Simulation summary

TASK predicts that a near-interfacial Si atom occupying one C site in a stack of SiO2 on the polar planes of 4H-SiC (0.4 Å from interface 2 toward the 4H-SiC bulk, C face (000-1) of 4H-SiC in contact with SiO2, Si-coordinated site, CN = 4) (remark: one site in one model; a metastable level in HSE06; includes a wider rearrangement of the stack; not converged with the cell's size; the same calculation in HSE06 missed its lab check) has a -1/-2 trap level above the valence band edge of 4H-SiC of 2.55 eV.